| Formula | Symmetry | System | Method | Result |
|---|---|---|---|---|
| (101̄1)-oriented rhombohedral CaThPd₆B surface | R3m | - | r2SCAN | surface energy γ 1.13 J m⁻² |
| (213̄4)-oriented rhombohedral CoSc₃O₆ surface | R3̄ | without spin polarization | r2SCAN | E_vac − E_VBM 4.51 eV |
| MgZnSiO4 | Pnma | - | HSE06 | calculated smallest valence-to-conduction band separation at the same k-point 5.61 eV |
| La8Ti8WTcSb6O48 | P312 | - | r2SCAN | formation energy from the elements -2.88 eV atom⁻¹ |
| trigonal Ge₃TeSe₂ | P3m1 | - | G0W0 with spin-orbit coupling | calculated bandgap energy 0.63 eV |
| Ruddlesden–Popper Cs₂SnI₂Cl₂ | I4/mmm | - | HSE06 with spin-orbit coupling | difference between the direct and fundamental band gaps (HSE06+SOC) 0.00 eV; SOC-induced band gap narrowing (HSE06) 0.18 eV |
| monoclinic Cs₂Na₂SnSi₁₁As₁₀P₂ | Pm | - | r2SCAN | calculated bandgap energy 1.51 eV |
| triclinic LiSr₅GdMg₅O₁₂ | P1̄ | - | r2SCAN | formation energy from the elements -2.91 eV atom⁻¹ |
| hexagonal Ta₂WS₆ | P6₃/mcm | - | r2SCAN | formation energy from the elements -1.08 eV atom⁻¹ |
| trigonal ScZrBe₂Si₂ | P3̄m1 | - | r2SCAN | B0 123 GPa |
| ReRhIr2 | Cmcm | - | r2SCAN | formation energy from the elements -0.14 eV atom⁻¹ |
| (2 2 1)-oriented cubic Cs₂AgNdCl₆ surface | Fm3̄m | - | r2SCAN+rVV10 | surface energy γ 0.34 J m⁻² |